Computed values

| Crystal | Space group | System | Theory | Remark | Result |
|---|---|---|---|---|---|
| beta-Si<sub>3</sub>N<sub>4</sub> | P6<sub>3</sub>/m | Si<sub>N</sub>-V<sub>N</sub> associate, 3-fold Si-coordinated N site (mean distance 1.73 Å) and 3-fold Si-coordinated N site (mean distance 1.74 Å), total magnetic moment 1 μB for q = +3 and 0 μB for q = +2 | DFT (r2SCAN) | the pair isn't bound at some charges; one charge would lose its carrier to a band; such barriers missed their lab check, and real ones can be far lower | classical hole capture barrier at charge +2 from the configuration coordinate diagram 0.40 eV |
| wurtzite GaN | P63mc | interstitial Ga, net spin 0 μB at charge +3 and 1 μB at charge +2 | hybrid DFT (HSE06) | from an extrapolated curve; such barriers missed their lab check, and real ones can be far lower | height of the crossing point above the initial-state minimum in the configuration coordinate diagram, electron capture at q = +3 0.05 eV; Marcus activation energy for electron capture by the defect in charge state +3 0.05 eV; Marcus barrier height for hole trapping at the defect with charge +2 0.44 eV |
| monoclinic HfO<sub>2</sub> | - | Li<sub>i</sub>, total magnetic moment 1 μB for q = 0 and 0 μB for q = -1 | DFT (r2SCAN) | one charge is never the lowest (negative U); one charge would lose its carrier to a band; such barriers missed their lab check, and real ones can be far lower | height of the crossing point above the initial-state minimum in the configuration coordinate diagram, electron capture at q = 0 0.16 eV |
| 4H-SiC | P63mc | interstitial Fe, net spin 2 μB at charge +2 and 3 μB at charge +1, in a metastable form at charge +2 | HISS | a lower electronic state was found; from an extrapolated curve; such barriers missed their lab check, and real ones can be far lower | classical hole capture barrier at charge +1 from the configuration coordinate diagram 0.00 eV |
| alpha-quartz SiO<sub>2</sub> | P3<sub>2</sub>21 | Cu<sub>i</sub>, total magnetic moment 0 μB for q = +1 and 1 μB for q = 0 | hybrid DFT (HSE06) | one charge is never the lowest (negative U); one vibration describes it poorly; from an extrapolated curve; such barriers missed their lab check, and real ones can be far lower | height of the crossing point above the initial-state minimum in the configuration coordinate diagram, electron capture at q = +1 0.05 eV; Marcus activation energy for electron capture by the defect in charge state +1 0.11 eV; Marcus barrier height for hole trapping at the defect with charge 0 1.83 eV |
| Si | - | As<sub>Si</sub>-C<sub>i</sub> associate, total magnetic moment 1 μB for q = 0 and 0 μB for q = -1 | DFT (r2SCAN) | it has rearranged away from the named sites; from an extrapolated curve; such barriers missed their lab check, and real ones can be far lower | classical hole capture barrier at charge -1 from the configuration coordinate diagram 0.96 eV |
| beta-Ga<sub>2</sub>O<sub>3</sub> | C2/m | Cu<sub>Ga</sub>, Ga sublattice position coordinated by 6 O atoms, mean separation 2.00 Å, total spin magnetization 2 μB (charge state 0), 1 μB (charge state -1) | DD-r2SCAN | from an extrapolated curve; such barriers missed their lab check, and real ones can be far lower | height of the crossing point above the initial-state minimum in the configuration coordinate diagram, electron capture at q = 0 0.72 eV |
| InGaZnO4 | P2/m | Al on Ga's site next to a vacancy of O, with its cations ordered, on the O site with 2 Ga + 2 Zn neighbours at a mean 1.99 Å, net spin 1 μB at charge +1 and 0 μB at charge 0, in a metastable form at charge +1 | DD-r2SCAN | one charge is never the lowest (negative U); the pair isn't bound at some charges; from an extrapolated curve; such barriers missed their lab check, and real ones can be far lower | height of the crossing point above the initial-state minimum in the configuration coordinate diagram, electron capture at q = +1 0.00 eV |